BaSi (barium monosilicide) [#63], (100) surface plane, 5.0 Å film / PBE / DOS within ~0.2 eV of EF: 1.164 states/eV per atom
NbMoSe4 [#8], sheet, 2 layers / PBE / DOS within ~0.2 eV of EF: 0.629 states/eV per atom
Pt3Al [#221] / PBE / DOS within ~0.2 eV of EF: 0.669 states/eV per atom / mean magnitude of the group velocity on the Fermi surface: 3.897 10⁵ m/s
HfNi2Si2 [#139], (100) surface plane, 5.6 Å film / PBE / DOS within ~0.2 eV of EF: 0.763 states/eV per atom
Ru (ruthenium), (0001) film, about 9 Å thick / LDA / DOS within ~0.2 eV of EF: 1.256 states/eV per atom
ZrTi2N3 [#139], (110) surface plane, 6.6 Å film / LDA / DOS within ~0.2 eV of EF: 0.401 states/eV per atom
ordered PbSnS1.5Se1.5 [#12], sheet, 2 layers / rVV10 (remark: doubtful: the average over energy may be far from the value at the Fermi level itself, and can even change the other way) / DOS within ~0.2 eV of EF: 0.515 states/eV per atom
NiAs-type nickel selenide, (10-10) surface plane, 6.3 Å film / r2SCAN / DOS within ~0.2 eV of EF: 0.551 states/eV per atom
NiZnAl4 [I422], (100) surface, 6.0 Å film / LDA / DOS within ~0.2 eV of EF: 0.410 states/eV per atom
CoAl6 [#12], (001) surface plane, 19.0 Å film / r2SCAN / DOS within ~0.2 eV of EF: 0.452 states/eV per atom
MnP-type ruthenium monophosphide, (100) surface plane, 8.2 Å film / PBE / DOS within ~0.2 eV of EF: 0.785 states/eV per atom
TaTiB2 [#166], (10-10) surface plane, 4.7 Å film / PBE / DOS within ~0.2 eV of EF: 0.623 states/eV per atom
Ni6AuCu2Sn3 [#164], (10-10) surface plane, 3.6 Å film / r2SCAN+rVV10 / DOS within ~0.2 eV of EF: 0.605 states/eV per atom
B19 Mg0.5Cd0.5, (110) surface plane, 8.2 Å film / PBEsol / DOS within ~0.2 eV of EF: 0.380 states/eV per atom
Ni2AuAlSb2 [#160], (11-20) surface plane, 4.2 Å film / PBEsol (remark: doubtful) / DOS within ~0.2 eV of EF: 0.717 states/eV per atom
HfTi3 [Imm2], (100) surface, 4.5 Å film / revPBE / DOS within ~0.2 eV of EF: 1.700 states/eV per atom
MoAlB MAB phase [Cmcm], (001) surface, 6.2 Å film / PBEsol / DOS within ~0.2 eV of EF: 0.695 states/eV per atom
B31 manganese phosphide, (001) surface plane, 11.7 Å film / LDA / DOS within ~0.2 eV of EF: 0.690 states/eV per atom / spin polarization ratio near the Fermi energy: -23.05 % / maximum local spin moment: 2.156 μ_B
Hf4ZnSn [C2/m] / PBE / DOS within ~0.2 eV of EF: 0.457 states/eV per atom
Th (thorium) [#225], (110) surface plane, 7.0 Å film / PBEsol (remark: doubtful) / DOS within ~0.2 eV of EF: 1.509 states/eV per atom
PtPdSi2 [#26], (010) surface plane, 12.0 Å film / r2SCAN+SOC / DOS within ~0.2 eV of EF: 0.445 states/eV per atom
CaF2-type nickel disilicide, (111) surface plane, 15.5 Å film / LDA / DOS within ~0.2 eV of EF: 0.324 states/eV per atom
HfVTe4 [P2/m] / LDA / DOS within ~0.2 eV of EF: 0.613 states/eV per atom / spin polarization ratio near the Fermi energy: 63.59 % / maximum local spin moment: 1.300 μ_B
Cu2NiSn [Cmcm], (001) surface, 8.7 Å film / PBE (remark: doubtful) / DOS within ~0.2 eV of EF: 0.459 states/eV per atom
Ru2PtNi [P4mm] / PBE / DOS within ~0.2 eV of EF: 1.254 states/eV per atom / mean magnitude of the group velocity on the Fermi surface: 3.673 10⁵ m/s / polycrystalline shear modulus in the Voigt-Reuss-Hill approximation: 137.5 GPa / Young's modulus (Voigt–Reuss–Hill average): 350.0 GPa / elastic tensor component C11: 500.5 GPa / elastic tensor component C12: 103.9 GPa
gallium-I, (010) surface plane, 3.8 Å film / LDA (remark: doubtful) / DOS within ~0.2 eV of EF: 0.390 states/eV per atom
CoV2Se4 [#12], (010) surface plane, 6.7 Å film / PBEsol / DOS within ~0.2 eV of EF: 0.715 states/eV per atom
CuAl2 (copper dialuminide) [#65], (010) surface plane, 17.4 Å film / revPBE+D3(BJ) / DOS within ~0.2 eV of EF: 0.339 states/eV per atom
WGeSi [#63] / PBEsol+SOC (remark: doubtful) / DOS within ~0.2 eV of EF: 0.139 states/eV per atom
WC-type tungsten mononitride / PBE / DOS within ~0.2 eV of EF: 0.517 states/eV per atom / mean magnitude of the group velocity on the Fermi surface: 6.999 10⁵ m/s
PtSn, (10-10) film, about 7 Å thick, with In for the outermost Sn / PBEsol / DOS within ~0.2 eV of EF: 0.397 states/eV per atom
ordered W0.5Mo0.5Si2 [#12], (100) surface plane, 15.6 Å film / PBE / DOS within ~0.2 eV of EF: 0.278 states/eV per atom